α-cristobalite SiO2(101) with 4.9 F per nm², etch step (*O)SiF3 + HF(g) + H2O(g) → *OH + H2O(g) + SiF4(g) (HF breaking the last Si-O back bond, with H2O as the proton's relay; once the site has reacted with 2 HF), 1.63 nm² cell by RPBE//r²SCAN+rVV10 (remark: r2SCAN+rVV10 missed its lab check on barriers; a higher saddle may lie on the way; the saddle covers only a later part of the step) => forward barrier from the adsorbed state 1.11 eV, transition-state energy relative to the separated reactants 0.84 eV, largest forward energy span between any two states of the reaction profile, including desorption 1.11 eV